When an O atom (bonded to 1 In, 2 Ga and 1 Zn; to 1 In and 2 Ga without the defect; 2.90 Å from the defect) at interstitial H (charge -1; as a hydroxyl; nearest metals Zn at 2.3 Å, Zn at 2.4 Å, Zn at 2.6 Å, Ga at 2.8 Å and Ga at 3.5 Å) in amorphous InGaZnO_x (In/Ga/Zn molar ratio 1/2/1) is calculated with LAK on r2SCAN geometries (remark: such values missed their lab check; a learned potential made the glass; metals trap two of the electrons, and in HSE06 such forms are almost never as stable as charge +1; includes a lasting rearrangement of the glass), the NQCC C_Q for ¹⁷O is -2.86 MHz.
When Hf_Ti-doped TiO2 anatase (I41/amd) at 1.56% Ti-site occupancy (4.6×10^20 cm^-3) (periodic array of neutral dopants, at the undoped r2SCAN lattice, no spin-orbit coupling) is calculated with DFT-r2SCAN (remark: the same calculation in HSE06 missed its lab check), the calculated doping-induced band gap change between the host-like band edges is 0.017 eV.
When the reaction Y-O + NH3 → Y-NH2 + H-O of one molecule with one Y-O bond in vitreous Y2Si2O7 (at one 2.26 Å bond picked for a low transition state and for a low product, with the attacked Y bonded to 8 O, and the leaving O to 1 Si and 2 Y at angles of 98° and 141° to the bond) is calculated with transition-state theory on r2SCAN+rVV10 (remark: not checked against measurements; a learned potential made the glass; other bonds change too; may be several orders of magnitude too high; the search is unsure in glasses with a metal; the attacked bond doesn't fully break; no tunnelling or back reaction), the intrinsic rate constant at 25 °C with the molecule in place at the bond (log10 of the value in s⁻¹) is 1.6 and the log10(r/s⁻¹) for the per-bond rate r at 25 °C and an equilibrium gas pressure of 1 bar is 1.6.
We ran rev-vdW-DF2 on the MoI4* + Si* → MoI3* + SiI* step on Si-terminated tetragonal MoSi2(112) bearing a Si precoverage of 16.9 atoms per nm² (1.24 nm² cell) (remark: the layer has a lower arrangement that the search missed; the barrier may be too high, as the path starts above the reactants' lowest state; the surface itself rearranges; the layer rearranges into a lower form than its reference) and found that its stretched Mo-I bond length in the TS geometry (bond breaking) is 3.91 Å, its TS I···Si distance (bond formation) is 2.67 Å, its ν_imag of the transition state (magnitude, slab frozen) is 30 1/cm, its total net Bader charge of the adsorbed species in the TS geometry is -0.54 e and its ZPE correction to the forward barrier is -0.01 eV.
When polar Pca2₁ HfO2 containing Gd on 6.25% of cation sites together with compensating O-site vacancies on 1.56% of O sites ((111) film at +2% biaxial strain, one quasi-random Hf30Gd2O63 cell, uniform polarization reversal through the tetragonal structure) is calculated with HSE06 on r2SCAN+rVV10 geometries (remark: the tetragonal structure is no minimum here, so the path may pass by others; 4f levels left out), the calculated electronic band gap (at the transition state) is 5.15 eV.
When a substitutional Fe impurity in Ge (at the measured lattice, charge -2, spin 2, about D2d symmetry, nucleus: Ge with 4 Ge at 2.45 Å, 7.99 Å from the atom with the most spin, mean of 8 alike) is calculated with PBEsol on HSE06 geometries (remark: another electronic state than HSE06's), the spin-up minus spin-down electron count in the atom's Voronoi cell is 0.008 electrons.
When C on the N site complexed with Mg on the B site in h-BN (space group No. 194) (at the measured lattice, charge +1, spin 1/2, about Cs symmetry, nucleus: N with 3 B at 1.44 to 1.45 Å, 2.45 Å from the atom with the most spin, mean of 2 alike, the lower in isotropic coupling's size of 2 such) is calculated with r2SCAN on HSE06 geometries, the e²Qq/h (¹⁴N) is -0.12 MHz and the spin-up minus spin-down electron count in the atom's Voronoi cell is 0.031 electrons.
When HfO2:(Ba,Mo) in the polar Pca2₁ phase, on 3.12% and 3.12% of cation sites respectively (stress-free, one quasi-random Hf30BaMoO64 cell) is calculated with r2SCAN+rVV10 (remark: not checked against measurements; uncertain, as one strain is very soft), the arithmetic mean of the Voigt and Reuss bulk moduli is 198 GPa and the VRH shear modulus is 107 GPa.
When manganese at the coincidence-lattice interface between the (111) face of Ir and the (0001) face of Ti (one solute atom per 1.02 nm², matched at 16:13 surface cells, rotated by 13.9°, Ti strained by 2.7% and 2.7%) is calculated with DFT-r2SCAN (remark: this method missed its lab check; an idealized interface, with no sites tried inside the Ti; the interface's composition is only metastable; a lower structure may exist; the conductor would break within itself first), the Rice-Wang change in work of separation per solute atom, solute on the Ti fracture surface (negative if embrittling) is 1.43 eV and the ΔW_sep per unit area, solute staying with the Ti slab on separation is 0.22 J m⁻².
We ran PBE0-D3(BJ)//ωB97X-D3(BJ) on the reactant complex of the gas-phase abstraction Ir(cod)Cp + H → Ir(cyclo[CH2CH2CHCHCH2CHCHCH])Cp + H2 (doublet; cod: 1,5-cyclooctadiene) (remark: not checked against measurements) and found that its H(298 K) − ΣH(free reactants, 298 K) is -50.4 kJ mol⁻¹.
When the band of the Mo-O stretch of O bonded to two Co and Mo (one mode per cell) at the reacting site after the step MoO2Cl2 → MoOCl2* + O* on bare Co(0001) surface (0.8 nm² cell) is calculated with r2SCAN+rVV10 (remark: not checked against measurements; the product may have lower forms), the IR intensity per cell from the dynamic dipole normal to the surface is 0.1 km/mol.
When a recoiling Si atom in Si2N2O (sinoite structure, axes c < b < a, bonded to 3 N and 1 O, 200-atom cell at 0 K, kicked along [0.4 -1 0.14], 32° from pointing at a bonded neighbour, on a line that passes 0.5 Å from the Si atom 3.0 Å ahead, one trajectory after a recoil of 56.3 eV) is calculated with r2SCAN molecular dynamics, the recoil atom displacement after 413.24 fs is 1.22 Å.
When the band of the rock of CH3 bonded to C (mixed with the twist of CH2 bonded to C and Zn; the higher in wavenumber of 2 such; one mode per cell) at the reacting site after the step O-SiMe3* + ZnEt2 → O-ZnEt* + SiMe3Et (earlier: SiMe3(NMe2) binds at O-H and loses NMe2 as HNMe2) on α-cristobalite SiO2(101) slab bearing 4.9 single silanols (≡Si-OH) per square nanometer of surface (1.6 nm² cell) is calculated with r2SCAN+rVV10 (remark: such values missed their lab check in r2SCAN+rVV10; the product may have lower forms), the harmonic frequency is 1248 1/cm and the harmonic band position after H → D exchange is 973 1/cm.
We ran rev-vdW-DF2 on MoCp2Cl2 adsorbed on Mo(110) precovered with 14.3 Al per nm² (1.75 nm² cell) (remark: this method missed its lab check on clean surfaces; an adsorbed state may be short-lived; it may split as it lands; the clean surface was searched harder than the layer; it binds differently on the clean surface) and found that its ΔΔE_ads vs. clean surface (positive = weaker binding) is 1.73 eV.
We ran DFT-HSE06 on an O vacancy holding one H (charge 0; as H on metal; the missing O was bonded to 1 Ga and 2 Zn; nearest metals Ga at 1.6 Å, Zn at 1.9 Å, Zn at 1.9 Å, Zn at 2.9 Å and Ga at 3.2 Å) in amorphous Ga-Zn-O with Ga:Zn = 1:5 (remark: not checked against measurements; a learned potential made the glass; it may ionize in a larger cell) and found that its energy relative to the average of the two neighboring charge states (positive if this form is never stable) is 0.86 eV.
We ran HSE06 ΔSCF on r2SCAN geometries on In on the Ga site complexed with a vacancy on the Ga sublattice in beta-Ga2O3 (space group No. 12) (charge -3, on the Ga site with 4 O at 1.84 to 1.87 Å, the Ga site with 4 O at 1.84 to 1.87 Å, the Ga site with 4 O at 1.84 to 1.87 Å and the Ga site with 6 O at 1.94 to 2.08 Å, atom: In with 6 O at 2.08 to 2.24 Å, part of the defect) (remark: such values missed their lab check, which had only other elements) and found that its In 3d XPS chemical shift vs. In on the Ga site (q = 0) is -0.65 eV.
We ran DFT-r2SCAN on interstitial O near the interface of SiO2 on the polar faces of 4H-SiC (0.4 Å into the amorphous SiO2 from interface 2, the C face, (000-1), of 4H-SiC against SiO2, bonded to 1 C + 1 Si at charge +1, bonded to 3 Si at charge -2) (remark: one site in one model; shallow levels aren't counted) and found that its stable charge state across the 4H-SiC band gap is 0.00 e.
When a surface O atom (bonded to 3 Ru, and to In of the adsorbate; 0.1 Å above the adsorbate-free surface's top heavy atom) beside the adsorbed product of the step InMe3 → InMe2* + Me* on Ru(0001)-(2×2) with 0.25 ML of O in hcp sites (coverage 0.99 per nm²) is calculated with PBEsol ΔSCF on r2SCAN+rVV10 geometries (remark: its lab check passed, but had no case like this; the product may have lower forms), the BE(O 1s) relative to the Fermi edge with single-line experimental calibration is 530.94 eV.
We ran DFT-r2SCAN on an O atom (bonded to 1 In, 1 Ga and 2 Zn; 3.27 Å from the defect) at interstitial H (charge +1; as a hydroxyl; nearest metals Zn at 2.4 Å, Zn at 2.4 Å, Zn at 2.5 Å, In at 2.7 Å and Zn at 2.8 Å) in amorphous InGaZnO_x (In/Ga/Zn molar ratio 1/1/2) (remark: not checked against measurements; a learned potential made the glass; includes a lasting rearrangement of the glass; without the cell's charged background, about 0.2 eV higher per unit of positive charge; with the core hole its sign may differ) and found that its initial-state O 1s core-level shift (CLS) from the mean O binding energy in the defect-free film is 0.03 eV and its defect-induced initial-state shift in the O 1s binding energy of the same atom is -0.59 eV.
We ran DFT-r2SCAN on silver interstitial in amorphous LaAlO3 (charge 0, mean over cells' lowest sites) (remark: a learned potential made the glass) and found that its QTAIM charge of Ag is 0.04 e and its total magnetic moment is 1 μ_B.
When a Ta atom (bonded to 4 N, and to O of the surface) of intact adsorbed Ta(NtBu)(NEt2)3 on amorphous Al2O3 with 7.2 OH per nm² (coverage 0.45 per nm²) is calculated with r2SCAN+rVV10 (remark: one small patch, and a learned potential made the glass; the surface is metastable, as it has a lower form; at best metastable, as a reacted form is lower), the smallest bond length d(Ta–N) is 1.84 Å, the d_max(Ta–N) is 2.04 Å, the d(Ta–O_surf) is 2.31 Å and the vertical position with respect to the top non-H surface atom prior to adsorption is 2.1 Å.
We ran PBEsol on HSE06 geometries on Ca on Hf's site next to Ta on Hf's site in monoclinic HfO2 (space group P21/c) (charge 0, spin 1/2, about C1 symmetry, nucleus: O with 1 O at 2.12 Å and 4 Hf at 2.21 to 2.36 Å, 2.12 Å from the atom with the most spin) (remark: this charge is never the stable one) and found that its isotropic part of the ¹⁷O hyperfine tensor is -50.4 MHz, its A_dip(¹⁷O) (A∥ = A_iso + 2A_dip) is -55.9 MHz, its e²qQ/h for ¹⁷O is -5.30 MHz and its spin-up minus spin-down electron count in the atom's Voronoi cell is 0.355 electrons.
When Al_Si in the a-HfO2/a-SiO2 stack between TiN(001) contacts with 1.7 excess O per nm² (2.9 Å from the electrode's outer plane at interface 2 (with the amorphous SiO2), at a site bonded to 4 O, 8.6×10¹³ per cm²) is calculated with DFT-PBEsol (remark: one site in one model; not checked against measurements), the formation energy at the electrode's Fermi level (against fcc Al and Si) is -0.31 eV.
When the reaction Al(CH3)ClI* → AlClI* + CH3* on Al/Cu-terminated θ-CuAl2(101) is calculated with harmonic transition-state theory on RPBE//rev-vdW-DF2, the log10 of the forward rate coefficient in s⁻¹ at 200 °C is 6.1, the log10 of the forward rate coefficient in s⁻¹ at 300 °C is 7.1, the log10 of the forward rate coefficient in s⁻¹ at 400 °C is 7.9, the log10(k_rev/s⁻¹) at 300 °C, per site at unit coverages is 8.2 and the log10 of the reactive uptake coefficient per gas-surface collision at T = 300 °C is -4.7.
We ran G0W0@r2SCAN + r2SCAN+rVV10 relaxation energies on Gd on the As site in monoclinic As2Se3 (space group No. 14) (on the 4e site with 3 Se neighbours at a mean 2.42 Å) (remark: not converged with the cell's size; not checked against measurements; 4f levels left out) and found that its trap level Et − Ev (0/2+) is 0.39 eV.
We ran r2SCAN+rVV10 on polar orthorhombic (Pca21) ZrO2 with Er on 6.25% of the cation sites and compensating vacancies on 1.56% of the O sites (clamped to the polar phase's (001) plane at -2% biaxial strain, in its own lowest orientation, one quasi-random Zr30Er2O63 cell) (remark: not checked against measurements) and found that its short lattice constant of the pseudocubic cell is 4.974 Å, its second-longest pseudocubic lattice parameter is 5.173 Å and its longest edge of the pseudocubic cell is 5.303 Å.
When a Si atom (bonded to 4 O at 1.60 to 1.64 Å; 3.1 Å from the defect's centre; 4.9 Å into the amorphous SiO2 from the interface) at an O vacancy (charge +2; 3.1 Å into the amorphous SiO2 from the interface) in a stack of non-crystalline Al2O3 layer over a non-crystalline SiO2 underlayer is calculated with PBEsol ΔSCF on HSE06 geometries (remark: atoms' shifts narrowly missed their lab check; one small model of the interface; atoms move off their sites; the frozen core made Si's shifts 12% too large in test molecules; not converged with the cell's size), the Si 2p core-level shift relative to the same atom in the defect-free structure is 1.07 eV and the Si 2p ΔBE, initial-state part (with defect minus without, same atom) is 1.10 eV.
We ran DFT-r2SCAN on InAs (space group No. 216) (in tension along [210], other stresses relaxed) and found that its min. In-As distance at max. stress (neighbors defined at zero strain) is 2.65 Å and its maximum In–As bond length at peak stress (bonds as defined in the unstrained crystal) is 2.88 Å.
When a free-standing 1.21 nm thick (110) film of Rh (space group No. 225) (9 atomic layers, with 9.8 N atoms/nm² adsorbed in an ordered layer on the top face) is calculated with PBEsol on rescaled r2SCAN geometries (remark: this method missed its lab check on elements' work functions), the mean work function φ (upper and lower surfaces) is 4.99 eV.
When the open step along [1-100] on the (0001) surface of Ti (space group No. 194) (unreconstructed, one layer high, from the vicinal (1 1 -2 11) surface with terraces 8.0 Å wide, mean of two alternating steps) is calculated with RPBE on rescaled PBEsol geometries (remark: the same calculation in r2SCAN+rVV10 missed its lab check), the energy to form one repeat length of step edge is 416 meV and the E_step per unit length is 81.0 meV/Å.
We ran HSE06-D3(BJ)//r2SCAN+rVV10 on a neutral Ga atom on In's site in clean InAs(111)B-2×2 (1.92 nm² cell) (remark: r2SCAN+rVV10 missed its lab check) and found that its segregation energy from the 6th to the 2nd atomic layer, negative if favorable is -0.17 eV and its segregation energy from layer 6 to layer 4, negative if favorable is 0.09 eV.
When Ni3Si (space group No. 221) (L12 structure, in tension along [111], other stresses relaxed) is calculated with DFT-r2SCAN, the E (small strain) is 376 GPa.